Hf-Sn compound Hf3Sn in I4/mmm
functional: r2SCAN
density of states at the Fermi level: 0.56 per eV per atom

LaY6Te8 (lanthanum yttrium telluride) in Fm-3m
functional: r2SCAN+rVV10
density of states at the Fermi level: 0.38 per eV per atom

Ca3Ir4Si4 (calcium iridium silicide) in Immm
functional: r2SCAN
density of states at the Fermi level: 0.36 per eV per atom

W-Fe-Pt compound WFe2Pt in P4/mmm
functional: r2SCAN
density of states at the Fermi level: 0.63 per eV per atom